Simulation summary

We ran r2SCAN+SOC on the (100) surface of AgCu5 intermetallic [Cmmm, No. 65] (d_slab = 10.9 Å) and found that its calculated bandgap is 0.0 eV.

We ran HISS on a (010)-oriented HgAg2GeSSe3 surface [Cm, No. 8] (d_slab = 8.3 Å) and found that its calculated bandgap is 2.6 eV.

When the (010) surface of SrZrPdTe3 [P21/m] (4.1 Å film) is calculated with r2SCAN, the calculated bandgap is 0.9 eV.

When the (100) surface of LaZn3Si (lanthanum zinc silicide) [I4mm, No. 107] (d_slab = 4.2 Å) is calculated with BEEF-vdW, the calculated bandgap is 0.0 eV.

We ran HSE06 on the (001) surface of MnNi2 [I41/amd] (10.8 Å film) and found that its calculated bandgap is 0.0 eV.

We ran HSEsol+SOC on a (100) film of Rh2CoSe6 (about 9 Å thick (on the ordered crystal's own axes), with S for the outermost Se) and found that its calculated bandgap is 0.0 eV.

When a (010)-oriented Bi2S2Se surface [Immm, No. 71] (d_slab = 11.1 Å) is calculated with HSE06, the calculated bandgap is 1.6 eV.

We ran HSE06 on SrNiF4 (strontium nickel fluoride) [Cmc21, No. 36] (remark: not the ground state) and found that its calculated bandgap is 5.7 eV.

We ran HSE06 on Ag2GeTe3 [Cc, No. 9] and found that its calculated bandgap is 0.4 eV. Measurements on Ag2GeTe3 (phase not stated) find a band gap of 0.25 eV (thermal gap, transport).

We ran HSE06 on Sn3Ge3Cl16 [P1] and found that its calculated bandgap is 2.5 eV.

When a sheet of PdSnSe4 (palladium tin selenide) [P2/m, No. 10] (1 monolayer) is calculated with HSE06+D3(BJ), the calculated bandgap is 1.2 eV.

When the (110) surface of Sr2Ni3 intermetallic [Cmce, No. 64] (d_slab = 6.7 Å) is calculated with mBEEF, the calculated bandgap is 0.0 eV.